Task: estimate the PET-OMat-S (machine-learned potential) result for Sc2NbVO7 (Cm) (remark: doubtful: the cell and its end members may not have kept one structure).
Answer: energy of mixing ΔE$_{mix}$ (reference states: Sc$_2$V$_2$O$_7$ and Sc$_2$Nb$_2$O$_7$, both in space group C2/m) -85.30 meV per atom